Computed values

diffusion of the Mo self-interstitial along the coincidence interface of tetragonal MoSi2(110) with Ti(0001) (coincidence lattice with 4:9 surface cells, θ = 0.1°, ε(Ti) = 2.8%, 2.5%) was studied in PBEsol (remark: the same calculation in r2SCAN missed its lab check; an idealized interface; metastable, as the host can rebuild around the defect), where its Em along [1̄11] equals 0.70 eV, its Em in the plane, perpendicular to [1̄11] equals 0.70 eV, its minimum migration barrier over directions, relative to the bulk value equals -0.53 eV and its migration barrier in the easiest direction minus the bulk's, plus the segregation energy equals -6.44 eV. The gallium–vacancy pair moving on the copper sublattice in Cu (path: the lowest for long-range travel) was studied in r2SCAN (remark: a rival form or path lies close; the same calculation in PBEsol missed its lab check), where its volume of migration, defined as +∂Em/∂p equals 1.7 Å3, its lowest slope of migration energy vs. tensile biaxial strain in the (111) plane among hop orientations equals -26 meV/%, its strain derivative of the migration barrier for biaxial strain in the (111) plane (tensile positive), maximum over orientations equals -19 meV/%, its smallest signed change in migration barrier per unit tensile strain over all orientations, uniaxial stress along [100] equals -59 meV/% and its upper limit over orientations of the slope of hopping barrier versus tensile strain, uniaxial loading along [100] equals 25 meV/%. a near-interface O vacancy in a-Al₂O₃/β-Ga₂O₃(2̄01) (a-Al₂O₃ side, 1.0 Å from interface 2, site with 3 Al nearest neighbors) was studied in HSE06 (remark: one site in one model; one charge is only metastable; a lower structure may be missing; this method missed its lab check; includes rebonding), where its vertical level above valence band of β-Ga2O3 (charge +1 to +2) equals 2.75 eV, its lattice relaxation energy following the vertical +1 → +2 transition equals 2.30 eV and its mass-weighted structural difference between the equilibrium geometries in charge states +2 and +1 equals 8.2 amu^½ Å. Within DD-PBE0, interstitial O in amorphous InGaZnO4 of low density (5.53 g/cm³) (at a site where it rests at charge 0 as a peroxide ion, with O bonded to Ga at 1.91 Å, Zn at 2.02 Å, and O bonded to Zn at 1.90 Å, In at 2.20 Å) (remark: a learned potential made the glass; not checked against measurements, and a related check on crystals missed; a single hole may be bound too weakly; one site in one model; includes a lasting rearrangement of the glass; a lower form of another sort isn't counted) is found to have an effective correlation energy U_eff of -0.86 eV. A random distribution of silicon vacancies in orthorhombic Ni₂Si [Pnma] (concentration 36% on the silicon sublattice, 12.0 per 100 sites overall, frozen ions, orientationally averaged) was studied in PBEsol + Kubo-Greenwood (remark: not checked against measurements; the lattice partly rebuilt itself on relaxing; not fully relaxed), where its residual electrical resistivity equals 103 μΩ-cm and its ratio of residual resistivity ρ0 to defect content equals 8.6 μΩ cm per % of sites. an extra Al atom in amorphous SiBCN with 8% H (charge +1, mean over cells) was studied in r2SCAN (remark: the glass is a bond-switching model), where its QTAIM charge of Al at the transition state of migration equals 1.65 e, its net spin moment at the migration saddle point equals 0 μ_B, its NN distance of Al (migration transition state, TS) equals 1.96 Å and its strain energy of the glass at the transition state of migration equals 1.79 eV. the gas-phase protolysis Ru(EtCp)(dmpd) + HCl → Ru(dmpd)Cl + EtCpH (EtCpH: 1-ethylcyclopentadiene, dmpd: 2,4-dimethylpentadienyl) was studied in ωB97M-V//ωB97X-D3(BJ) (remark: this method missed its lab check on transition metals' reaction enthalpies), where its molar reaction enthalpy ΔrH at T = 298 K equals 155.9 kJ/mol, its Gibbs free energy of reaction at 100 °C and 1 bar equals 132.4 kJ/mol, its Gibbs free energy of reaction at 200 °C and 1 bar equals 126.4 kJ/mol, its Gibbs free energy of reaction at 300 °C and 1 bar equals 120.7 kJ/mol and its Gibbs free energy of reaction at 400 °C and 1 bar equals 115.2 kJ/mol. isolated Ir atom on defective free-standing ML GaSe (one V_Se, upper face) was studied in RPBE on r2SCAN+rVV10 geometries (remark: not checked against measurements; assumes that the spin changes freely; leaving the opening costs more), where its Eb for penetration through the sheet, from the most stable site equals 5.63 eV.